formula, space group, system, method, remark, result
Zr4TiN5, No. 87, -, MACE-MPA-0 (machine-learned potential), -, volume 11.8 Å³/atom
Mg6S5Se, No. 12, "substitutional As impurity at the Se site, 1 out of 6", r2SCAN, -, substitution energy 3.04 eV
YSc6N7, Immm, "S substituting for N (site 4 of 4), 1 in 14", r2SCAN+D3(BJ), -, substitution energy 0.64 eV
chalcopyrite CdSiP2(110) slab, -, 18.0 Å slab, HSE06, -, ionization energy 5.94 eV
Mg14InGa, P4/mmm, "neutral Mg vacancy (site 3 of 5), 64-atom cell, from the pure elements", PBEsol, doubtful, formation energy 0.56 eV
LiInF3, No. 2, -, PBEsol, -, bulk modulus 27 GPa
BaLaTe2, No. 194, "neutral vacant Te site, supercell of 32 atoms", PBEsol, -, density of states within about 0.4 eV of the Fermi level 0.599 states/eV per atom
B1 CeSb(001) slab, -, 12.5 Å slab, PBEsol+SOC, -, "density of states within about 0.2 eV of the Fermi level 4.624 states/eV per atom; largest spin moment on one atom 0.690 μB; largest orbital moment on one atom, in size 0.754 μB"